DFT results

[DFT-r2SCAN] PdFe4Mn3(011) (space group Fmmm, #69): surface formation energy = 1.74 J/m^2
[r2SCAN+rVV10] Cu3In2Sb4 (space group I4/mcm): V/N = 20.7 Å³/atom
[AMSET (on r2SCAN's bands)] AlCdSbSe (space group Pmn21, #31), light: sun, lifetime: 1, gap: HSE06, bands: semilocal: electron drift mobility in the PV cell = 676.2 cm²/Vs, hole mobility (μh) of the cell's absorber = 138.4 cm²/Vs
[r2SCAN+rVV10] SrGe2 (space group P-3m1, #164): heat of formation = -0.59 eV/atom
[DFT-r2SCAN] BiLi5O (space group P4/mmm, #123): ρ = 3.57 g/cm^3, formation energy with respect to competing phases = 157 meV/atom, cohesive energy = 2.91 eV/atom, electronic density of states at the Fermi level N(EF) = 0.01 per eV per atom
[DFT-r2SCAN] Fe6CoPt2 (space group I4/mmm) (remark: the magnetic order is undecided): largest atomic magnetic moment = 3.10 μB, net magnetization = 2.08 T, absolute value of the spin polarization at EF = 65 %, energy of the lowest non-ferromagnetic order relative to the ferromagnetic state = 4 meV per magnetic atom
[DFT-r2SCAN] Mo13Ti3(101) (space group Amm2, #38): surface formation energy = 3.08 J/m^2
[DFT-r2SCAN] Sr2InAlO5 (space group I4/mmm): computed minimum vertical gap between the valence and conduction bands = 2.75 eV